According to TPSS, NiPO4 [I41md] has a maximum local spin moment of 0.879 Bohr magnetons. At the r2SCAN+D3(BJ) level, the point defect Si$_{P}$ in NiAs-type aluminum phosphide [P6$_{3}$/mmc] (1 in 24) shows a ΔE$_{sub}$ of 2.2 eV. According to HSE06, a (010)-oriented surface of Na$_{2}$HOBr [P2$_{1}$/m] (3.7 Å film) has an electron affinity (EA) of 1.9 eV. At the PBEsol level, the point defect V$_{Fe}^{×}$ (next to 4 Fe and 4 Ti) in IrFe$_{2}$Ti [F$\bar{4}$3m] (32-atom cell, from the pure elements) shows an E$_{f}$ of 1.5 eV. According to LDA, the point defect Y$_{Al}^{×}$ in AlPd$_{2}$Y [P6$_{3}$/mmc] (32-atom cell) has an electronic density of states near the Fermi level (within about 0.4 eV) of 0.539 states/eV per atom. At the r2SCAN level, the point defect V$_{Sn}^{×}$ (site 1 of 3) in HgSn$_{5}$Se$_{6}$ [C2/m] (36-atom cell, from the pure elements) shows an E$_{f}$ of 0.3 eV. According to HSE06, a neutral Cs vacancy (next to 4 As, 4 Ca, 4 Cs and 2 P) in Cs2Ca2PAs [P4mm] (48-atom cell) has a calculated max. energy gap near E$_{F}$ of 2.302 eV and a calculated highest occupied to lowest unoccupied eigenvalue gap of 0.000 eV. At the r2SCAN+rVV10 level, the point defect Li$_{i}^{×}$ in MnTlLi$_{2}$Br$_{6}$ [P$\bar{1}$] (30-atom cell) shows a net spin magnetic moment per cell of 13 Bohr magnetons and a maximum local spin moment of 4.332 Bohr magnetons. According to PBEsol, the point defect V$_{Pd}^{×}$ (site 2 of 4) in InCu$_{4}$Pd$_{7}$ [P$\bar{1}$] (24-atom cell, from the pure elements) has an E$_{f}$ of 1.5 eV. According to HSE12s, the point defect Sn$_{Nb}$ in FeNb$_{3}$Zr$_{2}$ [R$\bar{3}$m] (1 in 12) has an electronic density of states near the Fermi level (within about 0.4 eV) of 0.625 states/eV per atom. According to r2SCAN, the point defect As$_{Cu}$ in rhombohedral CuLaO$_{3}$ (1 in 8) (remark: doubtful) has a ΔE$_{sub}$ of -3.2 eV. At the PBEsol level, the point defect S$_{N}$ (site 1 of 2) in TiY$_{5}$N$_{6}$ [C2/m] (1 in 18) shows a ΔE$_{sub}$ of 0.5 eV. According to r2SCAN, the point defect Ga$_{Sn}$ in ordered V$_{3}$Sn$_{0.5}$Ge$_{0.5}$ [Pm$\bar{3}$] (1 in 4) has an electronic density of states near the Fermi level (within about 0.4 eV) of 1.242 states/eV per atom. According to r2SCAN, a (10$\bar{1}$0)-oriented surface of Sn$_{2}$SrSe$_{3}$ [P$\bar{3}$m1] (14.8 Å film) has an ionisation energy of 4.8 eV. At the PET-MAD-S 1.6 (machine-learned potential) level, In$_{2}$Cu [Fm$\bar{3}$m] shows a polycrystalline P-wave velocity of 3.613 km/s, a polycrystalline transverse sound velocity of 1.916 km/s and a θ$_{D}$ from elastic constants of 231.5 K. At the r2SCAN+SOC level, the point defect Si$_{Mg}$ in B3 magnesium selenide (6.25% Si) shows a calculated max. energy gap near E$_{F}$ of 1.714 eV and a calculated highest occupied to lowest unoccupied eigenvalue gap of 1.714 eV. When undoped MgSe (zinc blende, F-43m) is measured, the band gap is 4.05 eV (300 K). At the r2SCAN+D3(BJ)-ATM level, a (100)-oriented surface of Ba$_{2}$OHI [C2/m] (6.1 Å film) shows a surface energy γ of 0.4 J/m². According to PBEsol, a (001)-oriented surface of CrNaF$_{6}$ [Fm$\bar{3}$m] (4.1 Å film) has an electron affinity (EA) of 7.0 eV. According to MGGAC, Al$_{3}$Sc$_{9}$O$_{2}$ [P$\bar{3}$m1] has an electronic density of states near the Fermi level (within about 0.4 eV) of 0.825 states/eV per atom. At the r2SCAN+rVV10 level, AgYSrSSe$_{2}$ [Cmcm] shows a ΔH$_{f}$ of -1.8 eV per atom. According to vdW-DF-cx, lead dioxide [Pnma] (remark: doubtful: the average over energy may be far from the value at the Fermi level itself, and can even change the other way) has an electronic density of states near the Fermi level (within about 0.4 eV) of 0.574 states/eV per atom. According to r2SCAN, the point defect Ge$_{P}$ (next to 4 In) in GaInPAs [P$\bar{4}$m2] (1 in 8) has a lattice constant a of 4.067 Å, a unit-cell parameter c of 11.77 Å, a mean dopant-site bond length (CN = 4) of 2.586 Å and a lattice volume change on a per-atom basis of 0.655 %. According to HSE06, the (010) surface of FeCo5 [Cmmm] (10.5 Å film) has a calculated band-gap energy of 0.0 eV. At the r2SCAN level, the point defect Zn$_{Ge}$ (6-fold site) in titanite-type CaGe$_{2}$O$_{5}$ [C2/c] (1 in 8) shows a net spin magnetic moment per cell of 2 Bohr magnetons and a maximum local spin moment of 0.691 Bohr magnetons.